First-principles data

Cs2RbP7 (space group Cm)
functional: hybrid DFT (HSE06)
calculated band gap: 2.9 eV